Computed values

crystal; case; theory; remark; result
amorphous Ta66Nb23Ti11 oxide; -; r²SCAN; a learned potential made the glass; static k value 20.694
melt-quenched amorphous Ti0.53Ga0.3Si0.17O1.85; -; r2SCAN+rVV10; a learned potential made the glass; "specific heat capacity in the harmonic approximation at 100 K 0.233 J/(g K); specific heat capacity in the harmonic approximation at 150 K 0.366 J/(g K); specific heat capacity in the harmonic approximation at 200 K 0.472 J/(g K); specific heat capacity in the harmonic approximation at 250 K 0.555 J/(g K); specific heat capacity in the harmonic approximation at 300 K 0.619 J/(g K); specific heat capacity in the harmonic approximation at 400 K 0.705 J/(g K)"
melt-quenched amorphous Al0.25Si0.125O0.625; Y at the Al position; HSE; "this method failed its lab check; a learned potential made the glass; HSE06 spreads holes too much in silica; the carrier often lies away from the defect"; standard deviation of the thermodynamic transition level ε(0/-1) with respect to the VBM, over sites 0.13 eV
melt-quenched amorphous Ge0.5Se0.5; -; r2SCAN+rVV10; "a learned potential made the glass; this method failed its lab check; its conductivities tend to be low"; "k_AF (T = 100 K) 0.181 W/m·K; k_AF (T = 150 K) 0.195 W/m·K; k_AF (T = 200 K) 0.201 W/m·K; k_AF (T = 250 K) 0.204 W/m·K; k_AF (T = 400 K) 0.207 W/m·K; k_AF (T = 500 K) 0.208 W/m·K"